We ran ωB97M-V//ωB97X-D3(BJ) on the gas-phase dissociation SnCl3(OMe) → SnCl2(OMe) + Cl (remark: not checked against measurements) and found that its ΔE_diss(0 K) is 3.59 eV.
We ran transition-state theory on rev-vdW-DF2//r2SCAN+rVV10 on the reaction O-H* + MoO2Cl2 → O-MoO2Cl* + HCl at a full inhibitor layer of aniline (bound by aniline + OH* → C6H6N* + H2O; 2.7 per nm²), less one molecule per cell, on amorphous MoO3 surface bearing 4.1 OH groups per square nanometer, a model of the native oxide on Mo metal (10 Pa gas pressure, 1.46 nm² cell) (remark: not checked against measurements; a structure isn't fully relaxed; from a constrained structure, not a true saddle; one patch of a glass that a learned potential made; with estimated vibrations) and found that its Arrhenius Ea of the reaction from the adsorbed state at 400 °C is 0.86 eV, its decadic logarithm of the rate coefficient in s⁻¹ for reaction out of the adsorbed state at 400 °C is 6.8 and its log10 of the backward rate constant (s⁻¹) at 400 °C is 9.3.